Simulation summary

* interstitial H near the interface of nitrided SiO2 on 4H-SiC(11-20), 2.3 Å into the amorphous SiO2 from interface 1, bonded to 1 N at charge +1, bonded to 1 Si at charge -1: TASK (remark: one site in one model; shallow levels aren't counted; its depth differs with its charge) stable charge state at the VBM of 4H-SiC 1 e, most stable charge state when EF lies at the CBM of 4H-SiC -1 e
* cubic yttrium(III) oxide, yttrium vacancy, 6-coordinate Y site, mean Y–O bond length 2.28 Å, spin-only moments 2 μB (charge +1) and 1 μB (charge 0): r²SCAN (remark: from an extrapolated curve; such values missed their lab check) E(q = +1, Req of q = 0) − E(q = +1, Req of q = +1) 0.52 eV, S (q = +1, from the q = 0 geometry) 9.9
* a-InGaZnO (In:Ga:Zn = 2:3:1), O atom (bonded to 1 In and 2 Ga at 1.84 to 2.09 Å), melt-quench model no. 8, without defects: HSE06 on r2SCAN geometries (remark: such values missed their lab check; a learned potential made the glass) ¹⁷O quadrupolar coupling constant C_Q 5.46 MHz
* corundum (aluminium oxide), calcium replacing aluminum complexed with carbon replacing aluminum, charge +1, spin 1/2, about C1 symmetry, nucleus: Al with 6 O at 1.84 to 1.97 Å, 3.85 Å from the atom with the most spin: r2SCAN on HSE06 geometries (remark: a lower, rearranged state exists) Voronoi atomic spin population ρ 0.010 electrons
* hydroxylated hexagonal La2O3(0001), with 10.0 OH per nm², reaction O-H* + La(iPrCp)3 → O-La(iPrCp)2* + iPrCpH (first ligand exchange), 1.20 nm² cell: ωB97M-V//r2SCAN+rVV10 (remark: r2SCAN+rVV10 missed its lab check on barriers; a higher saddle may lie on the way) overall energy barrier including desorption (largest rise from any state to a later one) 1.37 eV
* interstitial H atom in the vicinity of the a-HfO2/a-SiO2 interface, 1.8 Å inside a-HfO2 from interface 1, coordinated by 1 O (q = +1) or 2 Hf (q = -1): HSE (remark: one site in one model; a metastable level; the H stays a proton, with its electrons on the stack's own atoms; not converged with the cell's size; this method missed its lab check) Et − Ev (0/-1), a-HfO2 2.93 eV, thermodynamic transition level (0/-1), energy below the conduction band minimum of amorphous HfO2 2.63 eV, Et − Ev (0/-1), a-SiO2 3.73 eV, thermodynamic transition level (0/-1), energy below the conduction band minimum of amorphous SiO2 3.74 eV
* a-InGaZnO (In:Ga:Zn = 5:1:6), Zn atom (bonded to 4 O at 1.93 to 2.02 Å), melt-quench model no. 6, without defects: r²SCAN (remark: such values missed their lab check; a learned potential made the glass) QCC C_Q for Zn-67 18.5 MHz, electric-field-gradient (EFG) asymmetry η 0.56
* CNH2 on Al/Cu-terminated θ-CuAl2(101): r2SCAN+rVV10//rev-vdW-DF2 (remark: the same calculation in rev-vdW-DF2 missed its lab check) formation energy relative to CH4(g), NH3(g) and H2(g) 2.22 eV
* Pb2ZrTiO6 (lead zirconate titanate 50/50) (R3m), gallium replacing titanium: r²SCAN no. of unpaired electrons for defect charge +1 0.0, no. of unpaired electrons for defect charge 0 1, no. of unpaired electrons for defect charge -1 0.0
* cyclo[C(CHCH2)CHCHCHCH]* → cyclo[C(CHCH)CHCHCHCH]* + H* on Al/Ru-terminated RuAl(110): rev-vdW-DF2 transition-state C–H bond length for the bond being broken 1.57 Å, ν‡ (magnitude of the imaginary frequency, fixed slab) 808 cm^-1, net Bader charge of the adsorbate at the transition state -1.11 e, ZPVE correction to the forward barrier height -0.12 eV
* amorphous InGaZnO4 of low density (5.24 g/cm³), In atom (neighbours O at 2.05, 2.07, 2.14, 2.16 and 2.20 Å; nearest metal Zn at 3.04 Å; 5.11 Å from the defect) at an O vacancy with one H 2.5 Å away (charge 0; as H on metal; the missing O was bonded to 1 Ga and 2 Zn; the metals nearest to the vacant site are Ga at 1.7 Å, Zn at 1.8 Å, Zn at 2.2 Å, Ga at 3.5 Å and Zn at 3.6 Å): r²SCAN (remark: a learned potential made the glass; this form is never the stable one in HSE06) s-channel spin population in the atom's projector augmented-wave sphere 0.002 electrons, p component of the local spin magnetization in the PAW sphere 0.002 electrons, d spin density integrated over the atom's PAW sphere 0.001 electrons
* perovskite SrTiO3 supercell of 8 formula units with 2 Sr replaced by Na and 1 O removed, most favorable arrangement found, cell and ions relaxed, space group P1, referred to pseudo-cubic axes a ≤ b ≤ c: PBEsol on r2SCAN+rVV10 geometries (remark: not checked against measurements; its symmetry isn't settled) average a-axis dynamical effective charge of titanium 7.08 e, mean titanium dynamical effective charge along the b axis 6.98 e, mean Born effective charge Z*cc of Ti 6.29 e, average a-axis dynamical effective charge of oxygen -3.21 e, mean oxygen dynamical effective charge along the b axis -3.16 e, mean Born effective charge Z*cc of O -2.97 e